{"formula": "PbBi2S4", "sg": "R-3m", "xc": "DFT (LDA)", "ΔEf [eV atom⁻¹]": -0.50}
{"formula": "Al2Si4Ta3", "sg": "No. 5", "xc": "revTPSS", "remark": "doubtful: it includes the strain energy of another functional's geometry", "ΔEf [eV atom⁻¹]": -0.51}
{"formula": "GeTi2", "sg": "No. 139", "xc": "DFT-r2SCAN", "ΔEf [eV atom⁻¹]": -0.64}
{"formula": "AgGa3La2", "sg": "No. 8", "xc": "SG4", "ΔEf [eV atom⁻¹]": -0.62}
{"formula": "AgAu2In3", "sg": "No. 115", "xc": "DFT-PBEsol", "ΔEf [eV atom⁻¹]": -0.16}
{"formula": "GaInSe4Zn", "sg": "No. 82", "xc": "WC", "ΔEf [eV atom⁻¹]": -0.60}
{"formula": "IrLiS2", "sg": "No. 194", "xc": "DFT-r2SCAN", "ΔEf [eV atom⁻¹]": -0.78}
{"formula": "Bi2S5Sr2", "sg": "No. 12", "xc": "DFT-r2SCAN", "ΔEf [eV atom⁻¹]": -1.26}
{"formula": "NbSbZr", "sg": "No. 139", "xc": "optB88-vdW", "ΔEf [eV atom⁻¹]": -0.50}
{"formula": "ZrTi2Ag3Zn3In3", "sg": "Cmm2", "xc": "DFT-HSE06", "ΔEf [eV atom⁻¹]": -0.16}
{"formula": "AgNiTi4", "sg": "No. 65", "xc": "DFT-PBEsol", "ΔEf [eV atom⁻¹]": -0.13}
{"formula": "AgAl2Sc3", "sg": "No. 123", "xc": "DFT (LDA)", "ΔEf [eV atom⁻¹]": -0.44}
{"formula": "Br3CaSbSr2", "sg": "No. 123", "xc": "PBEsol+D3", "ΔEf [eV atom⁻¹]": -2.01}
{"formula": "InMg5", "sg": "No. 123", "xc": "PET-OMAD-S (machine-learned potential)", "ΔEf [eV atom⁻¹]": -0.04}
{"formula": "PdTiZr", "sg": "No. 129", "xc": "DFT-HSE06", "ΔEf [eV atom⁻¹]": -0.51}
{"formula": "CsGaAsH", "sg": "P3m1", "xc": "r2SCAN+D4", "ΔEf [eV atom⁻¹]": -0.46}
{"formula": "Ga2Hf3InIr3Mg3", "sg": "No. 44", "xc": "DFT-r2SCAN", "ΔEf [eV atom⁻¹]": -0.57}
{"formula": "BCaCuN", "sg": "No. 129", "xc": "DFT-PBEsol", "ΔEf [eV atom⁻¹]": -0.75}
{"formula": "ordered Rb0.5Na0.5Mg0.25Zn0.75As", "sg": "No. 42", "xc": "DFT-r2SCAN", "ΔEf [eV atom⁻¹]": -0.59}
{"formula": "CaAl2C2", "sg": "P-3m1", "xc": "DFT-PBEsol", "ΔEf [eV atom⁻¹]": -0.26}
{"formula": "Au3MgTi2", "sg": "No. 123", "xc": "r2SCAN+D3(BJ)", "ΔEf [eV atom⁻¹]": -0.50}
{"formula": "ordered Al0.25In0.75S", "sg": "No. 221", "xc": "DFT (LDA)", "ΔEf [eV atom⁻¹]": -0.57}
{"formula": "FrTe2Y", "sg": "No. 194", "xc": "r2SCAN+SOC", "ΔEf [eV atom⁻¹]": -1.63}
{"formula": "Na2O6TeTi", "sg": "No. 148", "xc": "MACE-MPA-0 (machine-learned potential)", "ΔEf [eV atom⁻¹]": -2.06}
{"formula": "ordered Hf0.5Zr0.5SeTe", "sg": "No. 164", "xc": "DFT-HSE06", "remark": "doubtful: it includes the strain energy of another functional's geometry", "ΔEf [eV atom⁻¹]": -1.28}
{"formula": "ordered PbSbO2Br0.5Cl0.5", "sg": "No. 38", "xc": "DFT-r2SCAN", "ΔEf [eV atom⁻¹]": -1.42}
{"formula": "Ca3Cl3P", "sg": "No. 65", "xc": "PET-OMat-S (machine-learned potential)", "ΔEf [eV atom⁻¹]": -2.14}
{"formula": "TaP2 (tantalum diphosphide)", "sg": "No. 12", "xc": "DFT-r2SCAN", "ΔEf [eV atom⁻¹]": -0.75}
{"formula": "Ag3SbSe3", "sg": "No. 161", "xc": "LAK", "remark": "doubtful: it includes the strain energy of another functional's geometry", "ΔEf [eV atom⁻¹]": -0.23}
{"formula": "AsCaK", "sg": "No. 129", "xc": "PET-MAD-S 1.6 (machine-learned potential)", "ΔEf [eV atom⁻¹]": -1.05}
{"formula": "ordered Cd0.6Zn0.4Se0.6Te0.4", "sg": "No. 8", "xc": "DFT-PBEsol", "ΔEf [eV atom⁻¹]": -0.50}
{"formula": "BaVBiO6", "sg": "P312", "xc": "MS1", "ΔEf [eV atom⁻¹]": -2.01}